Simulation summary

scalar-relativistic MP2 run on As + Re system (two neutral atoms in free space), CM-frame energies, classical scattering off the repulsive wall of the lowest electronic state found (remark: not checked against measurements) finished: momentum-transfer cross section (at 100 eV) = 4.74 Å², momentum-transfer cross section (at 300 eV) = 3.03 Å², momentum-transfer cross section (at 1000 eV) = 1.71 Å²
r²SCAN run on S substituting for Mo at the coincidence interface of tetragonal MoSi2(110) with bcc Ta(110), occupying the Mo lattice site 0.4 Å from the boundary plane, 1.06 nm² of interface per impurity atom, 3:7 surface cell coincidence, in-plane misorientation 24.7°, Ta slab strained by 1.4% and -3.1% (remark: not checked against measurements; an idealized interface, with no sites tried inside the Ta; the solute relaxes over 1 Å off that site) finished: segregation energy from a substitutional site in bulk MoSi2 (negative if bound) = -2.84 eV
r2SCAN+rVV10 run on SiF2 adsorbed on β-Si3N4(0001) with 6.0 NH2 and 6.0 NH per nm², coverage 0.67 per nm², intact (remark: at best metastable, as a reacted form is lower in r2SCAN+rVV10) finished: shortest bond from adsorbate Si to surface N = 1.97 Å, largest change in Si-F bond length on adsorption = 0.060 Å
HSE06-D3(BJ)//r2SCAN+rVV10 run on α-cristobalite SiO2(101) surface with a single-silanol density of 4.9 nm⁻², reaction O-Mg(C5H5)* + H2O + H2O → O-Mg(OH)* + CpH + H2O (co-reactant's ligand exchange; following O-H* + MgCp2 → O-Mg(C5H5)* + CpH; the grafted Mg is bonded to one O and one OH of the surface), 1.63 nm² supercell (remark: not checked against measurements) finished: co-adsorption energy of both molecules before reaction (negative if bound) = -1.90 eV, reaction energy (from the separated reactants to the separated products) = -0.03 eV, reaction energy (from the separated reactants to the adsorbed products, before desorption) = -1.60 eV, desorption energy of both gaseous products = 1.57 eV